First-principles data

Rb<sub>3</sub>SiF<sub>7</sub> (P4/mbm, #127)
functional: r²SCAN shifted to the HSE06 gap
photon energy hν at the 1 per micron onset of direct absorption: 8.17 eV
theoretical excess of the optical onset over the energy gap: 0.12 eV
photon energy hν at the 10 per micron onset of direct absorption: 10.36 eV
α<sub>direct</sub> at λ = 589 nm: 0.00 per μm
ideal solar cell efficiency η (thickness L = 0.5 μm, direct absorption): 0.0 %

BaMgBe2F8 (C2/m, monoclinic)
functional: r²SCAN shifted to the HSE06 gap
photon energy hν at the 1 per micron onset of direct absorption: 9.78 eV
theoretical excess of the optical onset over the energy gap: 0.54 eV
photon energy hν at the 10 per micron onset of direct absorption: 10.37 eV
α<sub>direct</sub> at λ = 589 nm: 0.00 per μm
ideal solar cell efficiency η (thickness L = 0.5 μm, direct absorption): 0.0 %

C<sub>8</sub>H<sub>21</sub>NO<sub>4</sub>S (P-1, #2)
functional: r²SCAN+rVV10 shifted to the HSE06 gap
photon energy hν at the 1 per micron onset of direct absorption: 8.71 eV
theoretical excess of the optical onset over the energy gap: 0.98 eV
photon energy hν at the 10 per micron onset of direct absorption: 9.20 eV
α<sub>direct</sub> at λ = 589 nm: 0.00 per μm
ideal solar cell efficiency η (thickness L = 0.5 μm, direct absorption): 0.0 %

K2YAcSe4 (P2/m)
functional: r²SCAN+rVV10 shifted to the HSE06 gap
photon energy hν at the 1 per micron onset of direct absorption: 3.29 eV
theoretical excess of the optical onset over the energy gap: 0.35 eV
photon energy hν at the 10 per micron onset of direct absorption: 3.59 eV
α<sub>direct</sub> at λ = 589 nm: 0.00 per μm
ideal solar cell efficiency η (thickness L = 0.5 μm, direct absorption): 2.2 %

Sc<sub>3</sub>RhO<sub>6</sub> (R-3, #148)
functional: r²SCAN shifted to the HSE06 gap
photon energy hν at the 1 per micron onset of direct absorption: 4.02 eV
theoretical excess of the optical onset over the energy gap: 0.17 eV
photon energy hν at the 10 per micron onset of direct absorption: 4.67 eV
α<sub>direct</sub> at λ = 589 nm: 0.00 per μm
ideal solar cell efficiency η (thickness L = 0.5 μm, direct absorption): 0.0 %

NaTlB2Cl8 (R-3)
functional: r²SCAN shifted to the HSE06 gap + spin-orbit coupling
photon energy hν at the 1 per micron onset of direct absorption: 5.98 eV
theoretical excess of the optical onset over the energy gap: 0.12 eV
photon energy hν at the 10 per micron onset of direct absorption: 5.98 eV
α<sub>direct</sub> at λ = 589 nm: 0.00 per μm
ideal solar cell efficiency η (thickness L = 0.5 μm, direct absorption): 0.0 %

C<sub>16</sub>H<sub>16</sub>ClNO<sub>3</sub>S (P2<sub>1</sub>, #4)
functional: r²SCAN+rVV10 shifted to the HSE06 gap
photon energy hν at the 1 per micron onset of direct absorption: 4.28 eV
theoretical excess of the optical onset over the energy gap: 0.03 eV
photon energy hν at the 10 per micron onset of direct absorption: 5.06 eV
α<sub>direct</sub> at λ = 589 nm: 0.00 per μm
ideal solar cell efficiency η (thickness L = 0.5 μm, direct absorption): 0.0 %

C<sub>7</sub>H<sub>14</sub>Cl<sub>2</sub>O<sub>3</sub> (Pmn2<sub>1</sub>, #31)
functional: r²SCAN+rVV10 shifted to the HSE06 gap
photon energy hν at the 1 per micron onset of direct absorption: 7.20 eV
theoretical excess of the optical onset over the energy gap: 0.77 eV
photon energy hν at the 10 per micron onset of direct absorption: 7.70 eV
α<sub>direct</sub> at λ = 589 nm: 0.00 per μm
ideal solar cell efficiency η (thickness L = 0.5 μm, direct absorption): 0.0 %

C<sub>12</sub>H<sub>12</sub>N<sub>10</sub>NiO<sub>4</sub>S<sub>2</sub> (P-1, #2)
functional: r²SCAN+rVV10 shifted to the HSE06 gap
photon energy hν at the 1 per micron onset of direct absorption: 3.67 eV
theoretical excess of the optical onset over the energy gap: 0.11 eV
photon energy hν at the 10 per micron onset of direct absorption: 4.73 eV
α<sub>direct</sub> at λ = 589 nm: 0.00 per μm
ideal solar cell efficiency η (thickness L = 0.5 μm, direct absorption): 0.6 %

Ca4PtO6 (R-3c)
functional: r²SCAN shifted to the HSE06 gap
photon energy hν at the 1 per micron onset of direct absorption: 4.38 eV
theoretical excess of the optical onset over the energy gap: 0.18 eV
photon energy hν at the 10 per micron onset of direct absorption: 4.66 eV
α<sub>direct</sub> at λ = 589 nm: 0.00 per μm
ideal solar cell efficiency η (thickness L = 0.5 μm, direct absorption): 0.0 %

Na<sub>2</sub>Se·5H<sub>2</sub>O (Cmcm, #63)
functional: r²SCAN+rVV10 shifted to the HSE06 gap
photon energy hν at the 1 per micron onset of direct absorption: 4.39 eV
theoretical excess of the optical onset over the energy gap: 0.06 eV
photon energy hν at the 10 per micron onset of direct absorption: 5.06 eV
α<sub>direct</sub> at λ = 589 nm: 0.00 per μm
ideal solar cell efficiency η (thickness L = 0.5 μm, direct absorption): 0.0 %

Pb<sub>2</sub>HgNpO<sub>6</sub> (R3, #146)
functional: r²SCAN shifted to the HSE06 gap
photon energy hν at the 1 per micron onset of direct absorption: 3.29 eV
theoretical excess of the optical onset over the energy gap: 0.61 eV
photon energy hν at the 10 per micron onset of direct absorption: 3.60 eV
α<sub>direct</sub> at λ = 589 nm: 0.00 per μm
ideal solar cell efficiency η (thickness L = 0.5 μm, direct absorption): 1.6 %

LiTlY<sub>2</sub>Cl<sub>8</sub> (P2/m, #10)
functional: r²SCAN+rVV10 shifted to the HSE06 gap
photon energy hν at the 1 per micron onset of direct absorption: 4.38 eV
theoretical excess of the optical onset over the energy gap: 0.38 eV
photon energy hν at the 10 per micron onset of direct absorption: 5.16 eV
α<sub>direct</sub> at λ = 589 nm: 0.00 per μm
ideal solar cell efficiency η (thickness L = 0.5 μm, direct absorption): 0.0 %

RbNaAl<sub>2</sub>Br<sub>8</sub> (R-3, #148)
functional: r²SCAN+rVV10 shifted to the HSE06 gap
photon energy hν at the 1 per micron onset of direct absorption: 5.68 eV
theoretical excess of the optical onset over the energy gap: 0.11 eV
photon energy hν at the 10 per micron onset of direct absorption: 6.45 eV
α<sub>direct</sub> at λ = 589 nm: 0.00 per μm
ideal solar cell efficiency η (thickness L = 0.5 μm, direct absorption): 0.0 %

PbGd<sub>2</sub>F<sub>8</sub> (C2/m, #12)
functional: r²SCAN shifted to the HSE06 gap
photon energy hν at the 1 per micron onset of direct absorption: 7.38 eV
theoretical excess of the optical onset over the energy gap: 0.11 eV
photon energy hν at the 10 per micron onset of direct absorption: 7.41 eV
α<sub>direct</sub> at λ = 589 nm: 0.00 per μm
ideal solar cell efficiency η (thickness L = 0.5 μm, direct absorption): 0.0 %

K<sub>3</sub>ZnFe<sub>2</sub>F<sub>9</sub> (C2, #5)
functional: r²SCAN+U shifted to the HSE06 gap
photon energy hν at the 1 per micron onset of direct absorption: 6.01 eV
theoretical excess of the optical onset over the energy gap: 2.34 eV
photon energy hν at the 10 per micron onset of direct absorption: 6.68 eV
α<sub>direct</sub> at λ = 589 nm: 0.00 per μm
ideal solar cell efficiency η (thickness L = 0.5 μm, direct absorption): 0.0 %

KScS<sub>2</sub> (R-3m, #166)
functional: r²SCAN shifted to the HSE06 gap
photon energy hν at the 1 per micron onset of direct absorption: 3.71 eV
theoretical excess of the optical onset over the energy gap: 0.89 eV
photon energy hν at the 10 per micron onset of direct absorption: 3.80 eV
α<sub>direct</sub> at λ = 589 nm: 0.00 per μm
ideal solar cell efficiency η (thickness L = 0.5 μm, direct absorption): 0.4 %

C6H5ClN2O (P21/c)
functional: r²SCAN+rVV10 shifted to the HSE06 gap
photon energy hν at the 1 per micron onset of direct absorption: 5.00 eV
theoretical excess of the optical onset over the energy gap: 0.15 eV
photon energy hν at the 10 per micron onset of direct absorption: 5.08 eV
α<sub>direct</sub> at λ = 589 nm: 0.00 per μm
ideal solar cell efficiency η (thickness L = 0.5 μm, direct absorption): 0.0 %

K<sub>5</sub>CuO<sub>2</sub>S (P4/mmm, #123)
functional: r²SCAN+rVV10 shifted to the HSE06 gap
photon energy hν at the 1 per micron onset of direct absorption: 3.12 eV
theoretical excess of the optical onset over the energy gap: 0.37 eV
photon energy hν at the 10 per micron onset of direct absorption: 4.21 eV
α<sub>direct</sub> at λ = 589 nm: 0.00 per μm
ideal solar cell efficiency η (thickness L = 0.5 μm, direct absorption): 2.3 %

NaLiZn<sub>2</sub>F<sub>6</sub> (C2/c, #15)
functional: r²SCAN shifted to the HSE06 gap
photon energy hν at the 1 per micron onset of direct absorption: 7.08 eV
theoretical excess of the optical onset over the energy gap: 0.39 eV
photon energy hν at the 10 per micron onset of direct absorption: 7.75 eV
α<sub>direct</sub> at λ = 589 nm: 0.00 per μm
ideal solar cell efficiency η (thickness L = 0.5 μm, direct absorption): 0.0 %

C<sub>11</sub>H<sub>12</sub>O<sub>5</sub> (P-1, #2)
functional: r²SCAN+rVV10 shifted to the HSE06 gap
photon energy hν at the 1 per micron onset of direct absorption: 6.11 eV
theoretical excess of the optical onset over the energy gap: 0.77 eV
photon energy hν at the 10 per micron onset of direct absorption: 7.46 eV
α<sub>direct</sub> at λ = 589 nm: 0.00 per μm
ideal solar cell efficiency η (thickness L = 0.5 μm, direct absorption): 0.0 %

BaPbSiS<sub>4</sub> (P2<sub>1</sub>/m, #11)
functional: r²SCAN+rVV10 shifted to the HSE06 gap
photon energy hν at the 1 per micron onset of direct absorption: 3.56 eV
theoretical excess of the optical onset over the energy gap: 0.18 eV
photon energy hν at the 10 per micron onset of direct absorption: 3.98 eV
α<sub>direct</sub> at λ = 589 nm: 0.00 per μm
ideal solar cell efficiency η (thickness L = 0.5 μm, direct absorption): 1.0 %

Li2NiBr4 (Cmmm)
functional: r²SCAN+U shifted to the HSE06 gap
photon energy hν at the 1 per micron onset of direct absorption: 3.80 eV
theoretical excess of the optical onset over the energy gap: 0.20 eV
photon energy hν at the 10 per micron onset of direct absorption: 4.05 eV
α<sub>direct</sub> at λ = 589 nm: 0.00 per μm
ideal solar cell efficiency η (thickness L = 0.5 μm, direct absorption): 0.2 %

CsBa<sub>2</sub>LaBr<sub>8</sub> (Pmmm, #47)
functional: r²SCAN+rVV10 shifted to the HSE06 gap
photon energy hν at the 1 per micron onset of direct absorption: 5.00 eV
theoretical excess of the optical onset over the energy gap: 0.55 eV
photon energy hν at the 10 per micron onset of direct absorption: 5.89 eV
α<sub>direct</sub> at λ = 589 nm: 0.00 per μm
ideal solar cell efficiency η (thickness L = 0.5 μm, direct absorption): 0.0 %